| compound | system | theory | remark | result |
|---|---|---|---|---|
| amorphous GeS2 | reaction Ge-S + H2O → Ge-OH + H-S of one molecule with one Ge-S bond, at one 2.26 Å bond picked as typical, with the attacked Ge bonded to 4 S, and the leaving S to 2 Ge at an angle of 82° to the bond | PBE0-D3(BJ) on r2SCAN+rVV10 geometries | the same calculation in r2SCAN+rVV10 missed its lab check on reaction energies; a learned potential made the glass | energy of the product minus that of the free molecule plus the empty glass 0.17 eV |
| Si<sub>0.5</sub>Ge<sub>0.5</sub>(100)-(2×1) with one H per dimer atom | etch step H(g) → H (on its neighbour Si), with the surface's Ge-Si parted (the first reaction of H• near the Ge-Si dimer bond of (*Si)2(*SiH)GeH), initial first coordination shell of one Si: H at 1.49 Å and Ge at 2.38, 2.39, 2.44 Å, in-plane cell area 1.22 nm² | rev-vdW-DF2//r2SCAN+rVV10 | not checked against measurements; its electronic state is in doubt; one random arrangement of the alloy | product energy with respect to the separated reactants -1.34 eV |
| β-Si<sub>3</sub>N<sub>4</sub>(0001) with 6.0 surface NH<sub>2</sub> and 6.0 surface NH species per square nanometre | reaction N-H* + N-SiHCl2* → (N)2SiHCl* + HCl (later ligand exchange; following N-H* + SiHCl3 → N-SiHCl2* + HCl; the grafted Si is bonded to one NH of the surface), 1.50 nm² supercell | ωB97M-V//r2SCAN+rVV10 | not checked against measurements | ΔE to the non-interacting products (reaction energy) 1.86 eV; energy change of reaction to the separated products at the most favorable site identified 1.02 eV; reaction energy to the adsorbed products, before desorption 1.10 eV; desorption energy of the gaseous product 0.76 eV |
| the reaction CHCHC* → CHC* + CH* on Mo(321) | - | rev-vdW-DF2 | not checked against measurements | reaction energy relative to isolated adsorbed species, without coadsorbate interactions -0.34 eV |
| the reaction Ir(CH2CHCH2)* → Ir* + CH2CHCH2* on Al/Ir-terminated IrAl(110) | - | optB88-vdW//rev-vdW-DF2 | this method puts whole depositions too far uphill | reaction energy relative to isolated adsorbed species, without coadsorbate interactions 0.60 eV |
| bond scission of adsorbed Ir(CH<sub>2</sub>CHCH<sub>2</sub>) that gives Ir(CH<sub>2</sub>CHCH)* and H* on iridium (211) | - | r2SCAN+rVV10//rev-vdW-DF2 | this method puts whole depositions too far uphill | reaction energy relative to isolated adsorbed species, without coadsorbate interactions -0.41 eV |
| organosilicate glass (SiCOH) with CH3/Si = 2/3 (Si<sub>27</sub>C<sub>18</sub>O<sub>45</sub>H<sub>54</sub> model) | reaction Si-CH3 + H2 → Si-H + CH4 of one molecule with one Si-CH3 bond, at a typical Si–C linkage of 1.84 Å, target Si bonded to 3 O and 1 C, leaving C to 3 H and 1 Si, with Si–C–X angles of 110°, 110° and 111° | PBE0-D3(BJ) on r2SCAN+rVV10 geometries | the same calculation in r2SCAN+rVV10 missed its lab check on reaction energies; the glass is a bond-switching model | reaction energy (relative to the gas-phase molecule and pristine glass, by-product in the gas phase, negative if exothermic) -0.04 eV |
| surface dissociation step CHNH<sub>2</sub>* + * → CNH<sub>2</sub>* + H* on Al/Ni-terminated NiAl(110) | - | r2SCAN+rVV10//rev-vdW-DF2 | not checked against measurements | reaction energy relative to isolated adsorbed species, without coadsorbate interactions 0.04 eV |
| reaction Ti(CH3CH(CH3)O)* → Ti* + CH3CH(CH3)O* on Si-terminated C49-TiSi2(021) (axes a < c < b) | - | optB88-vdW//rev-vdW-DF2 | this method puts whole depositions too far uphill | reaction energy relative to isolated adsorbed species, without coadsorbate interactions 0.47 eV |
| reaction Ru(cyclo[CH2CHCHCHCHCH])(cymene)* → Ru(cymene)* + cyclo[CH2CHCHCHCHCH]* on Ru(0001) | cymene: p-cymene | optB88-vdW//rev-vdW-DF2 | this method puts whole depositions too far uphill | reaction energy relative to isolated adsorbed species, without coadsorbate interactions -0.94 eV |
| amorphous Al<sub>2</sub>O<sub>3</sub> surface with 7.2 F atoms per nm² | reaction MoO2Cl2 → MoO2Cl* + Cl* at a full inhibitor layer of aniline (bound by aniline → aniline*; 0.9 per nm²), surface cell area 1.11 nm² | r2SCAN+rVV10 | not checked against measurements; in the adsorbed product the ligand only bridges to the surface; one patch of a glass that a learned potential made; the slab has a lower form | reaction energy to the adsorbed products, relative to the separated reactants -0.68 eV |
| decomposition of the HI adsorbate to H and I adatoms on tungsten (110) | - | rev-vdW-DF2 | not checked against measurements | reaction energy relative to isolated adsorbed species, without coadsorbate interactions -2.40 eV |